Calculated properties

According to DFT (r2SCAN), AgGaS5Zn3 (space group P1, No. 1) (remark: signs depend on the cell's orientation) has a piezoelectric stress coefficient (e11) of -0.19 C/m², a piezoelectric stress coefficient (e12) of 0.15 C/m², a piezoelectric stress coefficient (e13) of 0.15 C/m², a piezoelectric stress coefficient (e14) of 0.00 C/m², a piezoelectric stress coefficient (e15) of 0.00 C/m² and a piezoelectric stress coefficient (e16) of 0.00 C/m². According to r2SCAN and HSE06, AgBaF6Zn (space group C2, No. 5) (remark: signs depend on the cell's orientation) has a piezoelectric stress coefficient (e34) of -0.06 C/m² and a piezoelectric stress coefficient (e36) of 0.49 C/m². According to DFT (r2SCAN), Hg2P4SiSn (space group I-4, No. 82) (remark: signs depend on the cell's orientation) has a piezoelectric stress coefficient (e14) of 0.25 C/m², a piezoelectric stress coefficient (e15) of -0.07 C/m², a piezoelectric stress coefficient (e31) of -0.03 C/m² and a piezoelectric stress coefficient (e36) of -0.20 C/m². At the DFT (r2SCAN) level, BO20P5Sr6 (space group I-4c2, No. 120) (remark: signs depend on the cell's orientation) shows a piezoelectric stress coefficient (e15) of 0.55 C/m² and a piezoelectric stress coefficient (e31) of -0.06 C/m². According to DFT (r2SCAN), ScSnF7 (space group P21) (remark: signs depend on the cell's orientation) has a piezoelectric stress coefficient (e34) of 0.04 C/m² and a piezoelectric stress coefficient (e36) of -0.11 C/m². At the DFT (r2SCAN) level, tetragonal perovskite O3SnTi (space group P4mm, No. 99) (remark: signs depend on the cell's orientation) shows a piezoelectric stress coefficient (e15) of -4.65 C/m², a piezoelectric stress coefficient (e31) of -1.16 C/m² and a piezoelectric stress coefficient (e33) of -1.68 C/m². According to DFT (r2SCAN), copper(I) gallium oxide (space group Pna21, No. 33) (remark: signs depend on the cell's orientation) has a piezoelectric stress coefficient (e15) of -0.24 C/m², a piezoelectric stress coefficient (e24) of 0.20 C/m², a piezoelectric stress coefficient (e31) of 1.37 C/m², a piezoelectric stress coefficient (e32) of 1.36 C/m² and a piezoelectric stress coefficient (e33) of 1.36 C/m². According to r2SCAN+U and HSE06, Mn2O6SnZn (space group R3, No. 146) (remark: signs depend on the cell's orientation) has a piezoelectric stress coefficient (e11) of 0.44 C/m², a piezoelectric stress coefficient (e14) of -0.17 C/m², a piezoelectric stress coefficient (e15) of 0.06 C/m², a piezoelectric stress coefficient (e22) of -0.14 C/m², a piezoelectric stress coefficient (e31) of -0.07 C/m² and a piezoelectric stress coefficient (e33) of 0.11 C/m². At the r2SCAN+rVV10 and r2SCAN level, In2S5 (space group Cc, No. 9) (remark: signs depend on the cell's orientation) shows a piezoelectric stress coefficient (e31) of 0.47 C/m², a piezoelectric stress coefficient (e32) of 0.45 C/m², a piezoelectric stress coefficient (e33) of -2.52 C/m² and a piezoelectric stress coefficient (e35) of -0.67 C/m². At the r2SCAN+rVV10 and PBEsol+U level, In2MnS2Se2 (space group C2, No. 5) (remark: signs depend on the cell's orientation) shows a piezoelectric stress coefficient (e14) of 0.05 C/m², a piezoelectric stress coefficient (e16) of -0.21 C/m², a piezoelectric stress coefficient (e21) of -0.32 C/m², a piezoelectric stress coefficient (e22) of -0.02 C/m², a piezoelectric stress coefficient (e23) of 0.23 C/m² and a piezoelectric stress coefficient (e25) of 0.03 C/m². At the r2SCAN+U and HSE06 level, CoMnP2O7 (space group P1) (remark: signs depend on the cell's orientation) shows a piezoelectric stress coefficient (e31) of 0.00 C/m², a piezoelectric stress coefficient (e32) of 0.47 C/m², a piezoelectric stress coefficient (e33) of -0.49 C/m², a piezoelectric stress coefficient (e34) of 0.08 C/m², a piezoelectric stress coefficient (e35) of 0.08 C/m² and a piezoelectric stress coefficient (e36) of 0.13 C/m². At the DFT (r2SCAN) level, MgN4WZn2 (space group I-42m, No. 121) (remark: signs depend on the cell's orientation) shows a piezoelectric stress coefficient (e14) of -0.24 C/m² and a piezoelectric stress coefficient (e36) of -0.52 C/m². At the r2SCAN+U and HSE06 level, CaHMnO5Si (space group P212121, No. 19) (remark: signs depend on the cell's orientation) shows a piezoelectric stress coefficient (e14) of 0.06 C/m², a piezoelectric stress coefficient (e25) of -0.02 C/m² and a piezoelectric stress coefficient (e36) of 0.09 C/m². According to DFT (r2SCAN), RuSSe (space group P213, No. 198) (remark: signs depend on the cell's orientation) has a piezoelectric stress coefficient (e14) of 0.04 C/m². At the r2SCAN and HSE06 level, Al3CrS6 (space group R3, No. 146) (remark: signs depend on the cell's orientation) shows a piezoelectric stress coefficient (e11) of -0.05 C/m², a piezoelectric stress coefficient (e14) of -0.04 C/m², a piezoelectric stress coefficient (e15) of 0.11 C/m², a piezoelectric stress coefficient (e22) of -0.01 C/m², a piezoelectric stress coefficient (e31) of 0.04 C/m² and a piezoelectric stress coefficient (e33) of -0.10 C/m². According to r2SCAN and HSE06, SrRhTeO6 (space group P312) (remark: signs depend on the cell's orientation) has a piezoelectric stress coefficient (e14) of -0.03 C/m² and a piezoelectric stress coefficient (e22) of -0.18 C/m². At the DFT (r2SCAN) level, Al2MgO16Si6 (space group P1, No. 1) (remark: signs depend on the cell's orientation) shows a piezoelectric stress coefficient (e11) of 0.12 C/m², a piezoelectric stress coefficient (e12) of 0.06 C/m², a piezoelectric stress coefficient (e13) of -0.03 C/m², a piezoelectric stress coefficient (e14) of -0.06 C/m², a piezoelectric stress coefficient (e15) of -0.03 C/m² and a piezoelectric stress coefficient (e16) of 0.00 C/m². According to DFT (r2SCAN), B2BaGeSe6 (space group P1, No. 1) (remark: signs depend on the cell's orientation) has a piezoelectric stress coefficient (e21) of 0.10 C/m², a piezoelectric stress coefficient (e22) of -0.02 C/m², a piezoelectric stress coefficient (e23) of 0.02 C/m², a piezoelectric stress coefficient (e24) of 0.14 C/m², a piezoelectric stress coefficient (e25) of 0.05 C/m² and a piezoelectric stress coefficient (e26) of -0.22 C/m². According to DFT (r2SCAN), kesterite BeCu2Se4Sn (remark: signs depend on the cell's orientation) has a piezoelectric stress coefficient (e14) of -0.06 C/m², a piezoelectric stress coefficient (e15) of -0.06 C/m², a piezoelectric stress coefficient (e31) of -0.02 C/m² and a piezoelectric stress coefficient (e36) of -0.09 C/m². At the r2SCAN+rVV10 and r2SCAN level, BiS2Sc (space group P1, No. 1) (remark: signs depend on the cell's orientation) shows a piezoelectric stress coefficient (e11) of -0.07 C/m², a piezoelectric stress coefficient (e12) of 0.09 C/m², a piezoelectric stress coefficient (e13) of 0.04 C/m², a piezoelectric stress coefficient (e14) of -0.20 C/m², a piezoelectric stress coefficient (e15) of 0.48 C/m² and a piezoelectric stress coefficient (e16) of 0.02 C/m². At the DFT (r2SCAN) level, ZnGa2SeS3 (space group P1) (remark: signs depend on the cell's orientation) shows a piezoelectric stress coefficient (e21) of 0.01 C/m², a piezoelectric stress coefficient (e22) of 0.02 C/m², a piezoelectric stress coefficient (e23) of 0.01 C/m², a piezoelectric stress coefficient (e24) of 0.00 C/m², a piezoelectric stress coefficient (e25) of -0.09 C/m² and a piezoelectric stress coefficient (e26) of 0.01 C/m². According to DFT (r2SCAN), Ag2GeS2Se2Sr (space group C2, No. 5) (remark: signs depend on the cell's orientation) has a piezoelectric stress coefficient (e14) of -0.09 C/m², a piezoelectric stress coefficient (e16) of -0.04 C/m², a piezoelectric stress coefficient (e21) of -0.06 C/m², a piezoelectric stress coefficient (e22) of 0.30 C/m², a piezoelectric stress coefficient (e23) of 0.09 C/m² and a piezoelectric stress coefficient (e25) of -0.28 C/m². According to DFT (r2SCAN), LS2 (space group Ccc2, No. 37) (remark: signs depend on the cell's orientation) has a piezoelectric stress coefficient (e15) of 0.20 C/m², a piezoelectric stress coefficient (e24) of 0.14 C/m², a piezoelectric stress coefficient (e31) of 0.39 C/m², a piezoelectric stress coefficient (e32) of 0.31 C/m² and a piezoelectric stress coefficient (e33) of -0.63 C/m². According to r2SCAN+U and PBEsol+U, BiNiO6Rh (space group P42nm, No. 102) (remark: signs depend on the cell's orientation) has a piezoelectric stress coefficient (e15) of -0.69 C/m², a piezoelectric stress coefficient (e31) of -0.29 C/m² and a piezoelectric stress coefficient (e33) of 0.45 C/m².